* As2 O8 Sr1 Zr1 in I-4, temperature: 300: Boltzmann equation in PET-MAD (on a structure that the potential relaxed and DFT didn't) direction-averaged lattice thermal conductivity at 300 K from the phonon BTE with a machine-learning interatomic potential 4.90 W/mK, highest principal lattice thermal conductivity at 300 K from the Peierls–Boltzmann equation with a machine-learned force field 5.70 W/mK, min. principal κ_L (300 K, BTE, MLIP) 3.40 W/mK, lattice thermal conductivity anisotropy ratio κ_max/κ_min at 300 K (BTE, machine-learned potential) 1.69, mean phonon thermal conductivity κ_ph at 300 K for isotopically pure material (Boltzmann transport, machine-learned force field) 4.90 W/mK, mean relative phonon linewidth at 300 K (BTE, machine-learning potential) 1.6 %
* Ba1 Cl1 H1 S1 in C2/m: the Bethe-Salpeter equation (on r2SCAN's bands) total oscillator strength density of the lowest-lying bright exciton 0.17 per nm³, singlet–triplet energy gap ΔE_ST 368.7 meV, oscillator strength f of the lowest-energy bright exciton, maximized over light polarization 0.5 per nm³, BSE binding energy of the lowest singlet exciton 1.527 eV, E(first bright exciton) − E(S_1) 291 meV